crystal & symmetry & case & theory & remark & result & measured \\
\hline
K & - & (111) slab, slab thickness of about 12 Å & DFT (LDA) & doubtful & near-Fermi-level density of states (DOS, window half-width ≈ 0.2 eV) 0.870 states/eV per atom & - \\
WO3 & P21/c & N substituting for O (site 2 of 3), 8.33% N & DFT-PBEsol & - & average of the 2 shortest interatomic distances from the doping site 1.933 Å & - \\
ordered GaSe$_{0.5}$S$_{0.5}$ & P3m1 & free-standing 2D crystal, thickness of 3 layers & HSE06@PBE & doubtful & valence band maximum below the vacuum level 6.33 eV & - \\
Pb2SnSe2Te & Imm2 & - & PET-OMat-S (machine-learned potential) & without LO-TO splitting & ω$_{max}$(Γ) 121 cm-1 & - \\
SnBiSbTe$_{4}$ & R3m & - & rVV10 & - & calculated min. direct gap 0.233 eV & - \\
MnP-type WP & - & (1 0 0) surface, 11.5 Å thick & DFT-PBE & - & workfunction 4.92 eV & - \\
scheelite-type HfGeO$_{4}$ & - & (0 0 1) surface, 10.5 Å thick & HSE06@PBE & - & electron affinity 3.26 eV & - \\
lonsdaleite Ge & - & (0001) surface, H-capped slab of thickness 6.7 Å & DFT-PBE & - & surface energy referenced to the bulk and molecular H$_{2}$ 0.275 J/m2 & - \\
Cu$_{3}$Se$_{2}$ & Cm & - & PBEsol+D3 & - & near-Fermi-level density of states (DOS, window half-width ≈ 0.4 eV) 0.566 states/eV per atom & - \\
PtCu6 & C2/m & (100) surface, 12.9 Å film & DFT-PBE & - & near-Fermi-level density of states (DOS, window half-width ≈ 0.2 eV) 0.368 states/eV per atom & - \\
Sb2Se3 & Pnma & sheet, 1 layer & r²SCAN+D4 & - & electron affinity 4.29 eV & Sb2Se3 (Pnma): electron affinity = 4.15 eV \\
Cu2InGaO4 & Pmma & neutral Cu vacancy (site 2 of 2), 32-atom cell & DFT-r2SCAN & - & total spin moment per cell 1 μB; largest on-site spin moment 0.170 μB & - \\
LaBi$_{2}$Pb & P4/mmm & - & MACE-MPA-0 (machine-learned potential) & - & Voigt–Reuss–Hill shear modulus 7.91 GPa; Young's modulus (Voigt–Reuss–Hill average) 22.53 GPa; max. Γ phonon freq. (computed cell) 88.09 cm-1; ν$_{H}$ 0.425; longitudinal sound speed in the polycrystalline material 2.455 km s⁻¹; polycrystalline shear wave velocity 0.887 km s⁻¹ & - \\
B$_{3}$PAsSb & P3m1 & (11$\bar{2}$0) surface, 6.8 Å thick & DFT (LDA) & - & electron affinity 5.06 eV & - \\
RuNiSi$_{2}$ & P4/mmm & Pd$_\text{Ru}$ defect, 1 of 8 replaced & DFT-PBEsol & - & lattice parameter a 2.909 Å; lattice parameter c 5.562 Å; average of the 14 shortest interatomic distances from the doping site 2.700 Å; relative variation of the volume per atom 0.827 % & - \\
Cd2Zn3S4Se & Cm & neutral S vacancy (site 1 of 4), 30-atom cell & DFT-PBE & - & calculated largest spacing between adjacent energy levels near the Fermi level 0.611 eV; calculated highest occupied to lowest unoccupied eigenvalue gap 0.611 eV & - \\